Computed values

Q: What does r2SCAN meta-GGA give for a Cl interstitial in W (space group Im-3m) (Cl at its preferred site, with 4 W in its coordination shell)?
A: The d$_{min}$(Cl-W) is 2.16 angstrom and the shortest distance from Cl to any W site of the undistorted host lattice is 1.77 angstrom.